Task: estimate the HSEsol result for BaRu2Sb2 (barium ruthenium antimonide) (I4/mmm).
Answer: lowest optical phonon at the zone centre (negative if imaginary) 93.28 cm⁻¹

Q: What does r²SCAN give for LiFePb2O6 (lithium iron lead oxide) (R3)?
A: The lowest optical phonon at the zone centre (negative if imaginary) is -309.2 cm⁻¹.

Q: What does MACE-MPA-0 (machine-learned potential) give for TiS (P-6m2) (+0.75% shear strain between [1-100] and [0001])?
A: The lowest optical phonon at the zone centre (negative if imaginary) is 280.4 cm⁻¹.

Q: What does GAM give for Ga2SbTe4 (I4/m)?
A: The lowest optical phonon at the zone centre (negative if imaginary) is -80.58 cm⁻¹.

Task: estimate the HSE06 result for Na4BaP2 (sodium barium phosphide) (R-3m).
Answer: lowest optical phonon at the zone centre (negative if imaginary) 65.93 cm⁻¹

Task: estimate the r²SCAN result for RePd2PtO6 (rhenium palladium platinum oxide) (Cmmm).
Answer: lowest optical phonon at the zone centre (negative if imaginary) 40.94 cm⁻¹

Task: estimate the PBE0 result for Ca2Zr3O8 (calcium zirconium oxide) (C2/m).
Answer: lowest optical phonon at the zone centre (negative if imaginary) 112.8 cm⁻¹

Task: estimate the PET-MAD-S 1.6 (machine-learned potential) result for HfPt2Au (I4/mmm) (+1% biaxial strain in the (001) plane, other dimensions held).
Answer: lowest optical phonon at the zone centre (negative if imaginary) 104.4 cm⁻¹

Task: estimate the PBEsol result for the Li-Tl compound Li3Tl (Fm-3m) (+1% (111) biaxial strain, out-of-plane dimension fixed).
Answer: lowest optical phonon at the zone centre (negative if imaginary) 179.9 cm⁻¹

Q: What does PBEsol give for Si2CN4 (Aea2) (+2.4% uniaxial strain parallel to [100])?
A: The lowest optical phonon at the zone centre (negative if imaginary) is 99.32 cm⁻¹.

Task: estimate the r²SCAN result for the Hf-Au-Cu compound HfAuCu4 (F-43m) (at 4 GPa).
Answer: lowest optical phonon at the zone centre (negative if imaginary) 109.0 cm⁻¹

Q: What does PBEsol give for the La-Au-Ag compound La2Au3Ag (Pmm2)?
A: The lowest optical phonon at the zone centre (negative if imaginary) is 45.29 cm⁻¹.

Q: What does r²SCAN give for AlNaRbCsH6 (F-43m) (under biaxial strain of +1% in the (001) plane)?
A: The lowest optical phonon at the zone centre (negative if imaginary) is 83.73 cm⁻¹, the mean electronic relative permittivity is 3.270, the long-wavelength refractive index (mean over directions) is 1.808 and the birefringence (extraordinary less ordinary index) is -0.005.

Task: estimate the N12 result for the Hf-Pb compound HfPb (Cmcm).
Answer: lowest optical phonon at the zone centre (negative if imaginary) 13.43 cm⁻¹

Task: estimate the r2SCAN+D3(BJ) result for ZrNI (zirconium nitride iodide) (P4/nmm).
Answer: lowest optical phonon at the zone centre (negative if imaginary) 18.81 cm⁻¹

Q: What does r²SCAN give for W2GaC (tungsten gallium carbide) (P6_3/mmc) (at 1.5 GPa)?
A: The lowest optical phonon at the zone centre (negative if imaginary) is 60.72 cm⁻¹.

Task: estimate the HSE06 result for the Zn-Cd-Al compound Zn2CdAl2 (I4/mmm).
Answer: lowest optical phonon at the zone centre (negative if imaginary) 52.75 cm⁻¹

Q: What does r2SCAN+D3(BJ) give for BaMnSi (P4/nmm)?
A: The lowest optical phonon at the zone centre (negative if imaginary) is 64.96 cm⁻¹.

Task: estimate the PBEsol result for CaRu2Sb2 (calcium ruthenium antimonide) (I4/mmm).
Answer: lowest optical phonon at the zone centre (negative if imaginary) 100.8 cm⁻¹, resistivity from phonons at 300 K (in the basal plane) 32.07 μΩ cm, resistivity from phonons at 300 K (along c) 16.45 μΩ cm, electron-phonon coupling constant λ 0.260 and electrons' mean free path at 300 K 9.063 nm

Q: What does r²SCAN give for SrSiF (R-3m)?
A: The lowest optical phonon at the zone centre (negative if imaginary) is 92.53 cm⁻¹, the mean electronic relative permittivity is 7.715 and the long-wavelength refractive index (mean over directions) is 2.778.

Q: What does PET-OMat-S (machine-learned potential) give for MnSiO3 (manganese metasilicate) (R-3) (in the MnGeO3 lattice)?
A: The lowest optical phonon at the zone centre (negative if imaginary) is 132.6 cm⁻¹.

Q: What does r²SCAN give for SC16 gallium arsenide (+2% uniaxial strain parallel to [001])?
A: The lowest optical phonon at the zone centre (negative if imaginary) is 71.02 cm⁻¹.

Q: What does PBEsol give for In5P4Sb (Cm) (uniaxially strained by +3% along [100], zero transverse strain)?
A: The lowest optical phonon at the zone centre (negative if imaginary) is 42.14 cm⁻¹.

Q: What does PBEsol give for cubic antiperovskite SnBa3O?
A: The lowest optical phonon at the zone centre (negative if imaginary) is 40.28 cm⁻¹.